TiSnO4 in Pnc2, (011) surface | r²SCAN (remark: may be polar) | surface energy σ 1.6 J/m^2
Co7Ni8Ga(110) surface in I4/mmm | r²SCAN | surface energy σ 2.4 J/m^2
BaAg4Cd(201) surface in Cmmm | GGA-PBEsol | surface energy σ 0.7 J/m^2
Mg2AgB3(0001) surface in P-3m1 | r²SCAN | surface energy σ 0.9 J/m^2
Sr3SnTe4(210) surface in Pm-3m | r2SCAN+rVV10 | surface energy σ 0.6 J/m^2
CsAgCdTeSe in Pnma, (101) surface | r2SCAN+rVV10 | surface energy σ 0.4 J/m^2
chalcopyrite BeSiAs2(110) surface | r2SCAN+rVV10 | surface energy σ 1.1 J/m^2
MoTc4Si3(201) surface in Cmcm | r²SCAN | surface energy σ 2.4 J/m^2
MnSc2S4 in Fd-3m, (311) surface | r²SCAN | surface energy σ 0.8 J/m^2
double perovskite Tl2NiMnO6(11-2) surface | r2SCAN+U | surface energy σ 1.2 J/m^2
Zr4O5N2(011) surface in Aea2 | r²SCAN | surface energy σ 1.4 J/m^2
AgP3(116) surface in I-42d | r²SCAN (remark: may be polar) | surface energy σ 0.5 J/m^2
HgGaAlGeAs4(100) surface in P-421m | r²SCAN | surface energy σ 0.6 J/m^2
La2YMg2(105) surface in I4/mmm | r²SCAN | surface energy σ 0.9 J/m^2
LaMg5Sb9Se9S11(10-1) surface in Cm | r²SCAN | surface energy σ 0.1 J/m^2
half-Heusler HfCoSb(111) surface, spin-unpolarized | r²SCAN (remark: may be polar) | surface energy σ 2.0 J/m^2
In2Al3BiSb4(10-11) surface in R3m | r2SCAN+rVV10 | surface energy σ 0.8 J/m^2
RbAuZn in P-3m1, (01-12) surface | LDA | surface energy σ 0.5 J/m^2
copper tantalum telluride (Cu3TaTe4) in P-43m, (311) slab | r²SCAN (remark: may be polar) | surface energy σ 0.6 J/m^2
PrNi2B2C(112) surface in I4/mmm, spin-unpolarized | r²SCAN | surface energy σ 1.4 J/m^2
NdYIn2O6(2-1-11) surface in P31m | r2SCAN+rVV10 (remark: may be polar) | surface energy σ 1.6 J/m^2
NO2F in Aea2, (010) surface | r2SCAN+rVV10 | surface energy σ 0.1 J/m^2
YGe2Si(170) surface in Cmcm | r2SCAN+rVV10 | surface energy σ 1.2 J/m^2
sodium bismuth sulfide (NaBiS2) in C2/c, (001) slab | r²SCAN | surface energy σ 0.3 J/m^2